Ta on Hf's site next to Y on Hf's site in HfO2 (Pca21) (charge -1, spin 1/2, about C1 symmetry, nucleus: Ta with 7 O at 1.95 to 2.29 Å, part of the defect and with the most spin) was studied in DD-PBE0 on HSE06 geometries (remark: transition-metal guests' couplings missed their lab check; much of the isotropic part may be the PAW potential's error; the PAW potential made test molecules' isotropic parts too large; the electron may be partly the host's own; the orbital term is left out, and may be large; the isotropic part lacks core polarization), where its Fermi contact term of the ¹⁸¹Ta hyperfine coupling equals -551 MHz.